First-principles data

Task: estimate the WC result for Ta6NiPt [Pm-3] (remark: doubtful: it includes the strain energy of another functional's geometry).
Answer: formation enthalpy -0.2 eV atom⁻¹

Q: What does MACE-MPA-0 (machine-learned potential) give for Zr₂PdNiCu₂In₂ [P-4m2]?
A: The second-order elastic constant C44 is 72.11 GPa, the Poisson's ratio νH in the Hill approximation is 0.324, the speed of sound (longitudinal, polycrystalline) is 4.702 km/s, the shear sound speed (polycrystalline) is 2.401 km/s and the Debye temperature ΘD from the average sound velocity is 311.9 K.

Task: estimate the HISS+SOC result for In₃GaSeS₃ [Pm].
Answer: theoretical band gap 3.0 eV

Q: What does MACE-MPA-0+D3(BJ) (machine-learned potential) give for AsSeI [P2₁/m]?
A: The ω_max(Γ) of the simulation cell is 251.5 1/cm.

Task: estimate the HSE06+D3(BJ) result for NS₂O [P-1] (under 8 GPa) (remark: without LO-TO splitting).
Answer: maximum zone-center phonon frequency (no LO-TO splitting) 1246 1/cm

Task: estimate the PBEsol+D3(BJ) result for Si₄C₃Ge [P-43m] (+3% equibiaxial strain in (001)) (remark: doubtful: the k-mesh, or the interpolation on it, may be too coarse).
Answer: DOS within ~0.2 eV of EF 0.140 states/eV per atom

Task: estimate the SCAN result for Ta3VC2 [Pm] (on the lattice of Ta3NbC2).
Answer: DOS within ~0.2 eV of EF 0.319 states/eV per atom

Q: What does OFR2 give for Ba₂HfZrN₄ [I-4]?
A: The formation enthalpy is -1.5 eV atom⁻¹.

Task: estimate the DFT (LDA) result for TiTaCo₂Ge₂ [P4mm] (keeping the TiTaV₂Ge₂ lattice).
Answer: magnetization M 0.0 μ_B/atom

Q: What does DFT-PBEsol give for Al5P3As2 [R3m]?
A: The cell volume per atom is 21 Å3/atom.

Task: estimate the DFT-PBEsol result for Ba₂IrAuN [P4/mmm] (remark: without LO-TO splitting).
Answer: maximum zone-center phonon frequency (no LO-TO splitting) 838 1/cm

Task: estimate the optB88-vdW result for Cs₂K₂Mg₄SbAs₃ [I4mm] (-1.5% equibiaxial strain in (001)).
Answer: theoretical lowest direct bandgap 1.019 eV

Task: estimate the DFT-r2SCAN result for W₂Nb₅ [R-3m] (keeping the Ta₂Nb₅ lattice) (remark: without LO-TO splitting).
Answer: maximum zone-center phonon frequency (no LO-TO splitting) 223 1/cm

Q: What does DFT-HSE06 give for B2 HfNi?
A: The theoretical band gap is 0.0 eV.

Q: What does optPBE-vdW give for hexagonal WC (+2.4% [0001] uniaxial strain) (remark: without LO-TO splitting)?
A: The maximum zone-center phonon frequency (no LO-TO splitting) is 572 1/cm.

Q: What does DFT-PBEsol give for Mg₂Ge₂PBi₃ [C2] (under +2.25% shear between [001] and [010])?
A: The wavenumber of the lowest-lying optical phonon at the Brillouin zone centre (negative if imaginary) is 19.34 1/cm.

Task: estimate the DFT-PBEsol result for ZnAgSb [P4/nmm] (remark: without LO-TO splitting).
Answer: maximum zone-center phonon frequency (no LO-TO splitting) 168 1/cm

Q: What does DFT-HSE06 give for CaCu2C2 [Fddd]?
A: The theoretical band gap is 0.0 eV.

Task: estimate the HSEsol result for PtAg3 [Pm-3m].
Answer: DOS within ~0.2 eV of EF 0.272 states/eV per atom and ⟨vF⟩ 10.35 10⁵ m/s

Q: What does DFT (LDA) give for Mn₃Pt [R-3m]?
A: The magnetization M is 0.3 μ_B/atom.

Q: What does TM give for CdMgSTe [Pmm2] (-0.75% equibiaxial strain in (100))?
A: The cell volume per atom is 28 Å3/atom.

Task: estimate the optB88-vdW result for SrCu [R-3m] (-3% [0001] uniaxial strain).
Answer: cell volume per atom 31 Å3/atom

Task: estimate the DFT-r2SCAN result for Cu₂ZnI₄ [P-42m].
Answer: wavenumber of the lowest-lying optical phonon at the Brillouin zone centre (negative if imaginary) 49.99 1/cm

Task: estimate the DFT-r2SCAN result for Sn₂SSe₃ [P-3m1] (remark: doubtful: it includes the strain energy of another functional's geometry).
Answer: formation enthalpy -0.4 eV atom⁻¹